Computed values

hexagonal molybdenum monoarsenide (11-20) surface (P-6m2), d_slab = 6.6 Å | LDA | work function: 4.81 eV